At the PBEsol level, the (110) surface of Fe4NiAl5 (space group P4/mmm) (8.1 Å film) shows a nearest-neighbor distance averaged over all atoms of 2.456 angstrom, a slab thickness between the outermost nuclei of 6.538 angstrom and a minimum distance between any two atoms of 2.434 angstrom.
According to HSE06, Ti3AgS6 (space group R-3) (remark: doubtful: it includes the strain energy of another functional's geometry) has an E<sub>form</sub> of -1.31 eV per atom.
At the MS-B86bl level, the (100) facet of HfWTi<sub>2</sub>O<sub>8</sub> (space group Cmmm) (film thickness 9.9 Å) (remark: doubtful: the cells may differ in a second way, such as a distortion that only some of them made, so their differences needn't come from the stated change) shows a vacuum work function of 4.04 eV.
According to r²SCAN, a gold-for-platinum substitution (Au<sub>Pt</sub>) (6-fold site) in Ba<sub>3</sub>Pt<sub>7</sub>Ga<sub>2</sub> (space group C2/m) (1 out of 21) has an electronic DOS in a window of about ±0.4 eV centered on the Fermi energy of 0.361 states/eV per atom.
According to r²SCAN, Ti<sub>3</sub>Nb<sub>3</sub>Al<sub>10</sub> (space group Cmmm) has a unit-cell edge length a of 7.832 angstrom, a lattice parameter b of 16.65 angstrom and a c-axis length of 3.912 angstrom.
At the r²SCAN level, the (110) facet of Sr<sub>2</sub>Zn<sub>3</sub> (space group Cmce) (film thickness 7.4 Å) shows an electronic DOS in a window of about ±0.2 eV centered on the Fermi energy of 0.628 states/eV per atom.
At the HISS level, a neutral native iron interstitial (Fe<sub>i</sub>) in Na<sub>2</sub>FeSe<sub>2</sub> (space group Ibam) (supercell of 30 atoms) (remark: not the ground state; doubtful: the cells may differ in a second way, such as a distortion that only some of them made, so their differences needn't come from the stated change) shows a calculated largest E<sub>g</sub> near the Fermi energy of 1.780 eV and a calculated highest occupied to lowest unoccupied eigenvalue gap of 1.780 eV.
According to LDA, CoNiCu<sub>3</sub> (space group Cm) has a net magnetization of 0.30 Bohr magnetons per atom.
At the r²SCAN level, the (100) facet of Cs<sub>2</sub>SbOF<sub>5</sub> (space group I4mm) (film thickness 6.3 Å) shows an ionisation energy of 6.26 eV.
According to HSE06, the (100) facet of SrZnSb<sub>2</sub> (space group I4/mmm) (film thickness 8.7 Å) has a calculated bandgap energy of 0.23 eV.
At the MS-PBEl level, Hf<sub>2</sub>CSn (space group R-3m) shows an electronic DOS in a window of about ±0.4 eV centered on the Fermi energy of 0.448 states/eV per atom.
According to HSE06, the (100) facet of Ti<sub>2</sub>IrGe<sub>2</sub> (space group P4/mnc) (film thickness 9.6 Å) has an electronic DOS in a window of about ±0.2 eV centered on the Fermi energy of 0.315 states/eV per atom.
According to HISS, the (11-20) facet of ScCuSe<sub>2</sub> (space group P3m1) (film thickness 7.8 Å) has a calculated direct gap E<sub>g</sub>,dir of 2.729 eV.
At the SG4 level, a cadmium-for-ruthenium substitution (Cd<sub>Ru</sub>) (site 2 of 2) in Ru<sub>2</sub>Si (space group Pnma) (1 out of 16) shows an electronic DOS in a window of about ±0.4 eV centered on the Fermi energy of 0.772 states/eV per atom.
According to PBEsol, the (100) facet of BaRhPtIn<sub>2</sub> (space group P4/nmm) (film thickness 9.3 Å) has an E<sub>surf</sub> of 0.90 J/m2.
At the PBEsol level, a tin-for-chromium substitution (Sn<sub>Cr</sub>) in trichromium silicide (Cr<sub>3</sub>Si) (space group Pm-3n) (1 out of 24) shows an electronic DOS in a window of about ±0.4 eV centered on the Fermi energy of 0.739 states/eV per atom.